Computed values

the reaction Ti(N(CH3)2)2Cl* → Ti(N(CH3)2)2* + Cl* on Si/Ti-terminated Ti5Si3(0001) was studied in rev-vdW-DF2 (remark: the program warned about an electronic state), where its Ti-Cl bond length in the transition state (breaking bond) equals 3.47 angstrom, its ν<sub>imag</sub> of the transition state (magnitude, slab frozen) equals 89 cm-1, its net adsorbate charge at the transition state from Bader analysis equals -0.58 e and its ZPE(TS) − ZPE(reactant state) equals -0.06 eV.